Simulation summary

## monoclinic HfO2 (P21/c), Sr on Hf's site next to interstitial Cu, charge +1, atom: Sr with 7 O at 2.27 to 2.49 Å, part of the defect
HSE06 ΔSCF on r2SCAN geometries results
remark: such values missed their lab check, which had only other elements
Sr 3d binding energy minus that of strontium substituting for hafnium in charge state -2: 0.82 eV